Computed values

Al2Cu (110) [Pmmm] (slab thickness = 6.5 Å) was studied in EAM (force field), where its specific surface energy equals 1.2 J/m^2.
Within PBE, YAuGe (11-20) [P63mc] (slab thickness = 9.0 Å) is found to have a specific surface energy of 1.2 J/m^2.
Within revPBE, the (010) surface of CrZn2Te3 [Imm2] (19.8 Å film) (remark: doubtful: it includes the strain energy of another functional's geometry) is found to have a specific surface energy of 0.1 J/m^2.
vanadium-gallium (010) [Cmmm] (slab thickness = 6.2 Å) was studied in MACE-MPA-0 (machine-learned potential), where its specific surface energy equals 1.8 J/m^2.
Within PBEsol, φ-AgIn2 (101) (slab thickness = 11.2 Å) (remark: doubtful: it includes the strain energy of another functional's geometry) is found to have a specific surface energy of 0.6 J/m^2.
TiNbRu2 (110) [P4/mmm] (slab thickness = 6.5 Å) was studied in PBEsol, where its specific surface energy equals 2.6 J/m^2.
Within PBEsol, barium metatantalate (100) [Pbam] (slab thickness = 12.2 Å) is found to have a specific surface energy of 0.8 J/m^2.
The (11-20) surface of HfTaNbC3 [P3m1] (9.5 Å film) was studied in MACE-MPA-0 (machine-learned potential), where its specific surface energy equals 2.8 J/m^2.
Ti2InC (11-20) [P63/mmc] (slab thickness = 6.2 Å) was studied in PBE, where its specific surface energy equals 2.1 J/m^2.
D1a MoNi4 (001) (slab thickness = 5.3 Å) was studied in MACE-MPA-0 (machine-learned potential), where its specific surface energy equals 2.7 J/m^2.
PdNi5Al6 (001) [C2/m] (slab thickness = 12.3 Å) was studied in MACE-MPA-0 (machine-learned potential), where its specific surface energy equals 1.5 J/m^2.
GeC3 (100) [Imm2] (slab thickness = 7.1 Å) was studied in PBE (remark: doubtful: it includes the strain energy of another functional's geometry), where its specific surface energy equals 0.5 J/m^2.
The (001) surface of CoPtSi2 [P21] (14.4 Å film) was studied in MACE-MPA-0 (machine-learned potential), where its specific surface energy equals 1.2 J/m^2.
Sr2HfZrO6 (100) [I4/m] (slab thickness = 11.5 Å) was studied in SevenNet-0 (machine-learned potential), where its specific surface energy equals 1.1 J/m^2.
Within RPBE+D3, SrIn2 (10-11) [P63/mmc] (slab thickness = 7.6 Å) (remark: doubtful: it includes the strain energy of another functional's geometry) is found to have a specific surface energy of 0.9 J/m^2.
AgCuZn2 (110) [P4/mmm] (slab thickness = 8.5 Å) was studied in PBE, where its specific surface energy equals 1.0 J/m^2.